Simulation summary

Q: What does r2SCAN+rVV10 give for Hf3Al (space group P63/mmc)?
A: The density is 11.64 g/cm³, the energy above competing phases is 16 meV/atom, the cohesive energy is 6.19 eV/atom and the states at Fermi level is 0.53 per eV per atom.

Task: estimate the r2SCAN meta-GGA result for Al$_3$LuC$_3$ (space group P6$_3$/mmc).
Answer: density 5.71 g/cm³, energy above competing phases -85 meV/atom and cohesive energy 5.89 eV/atom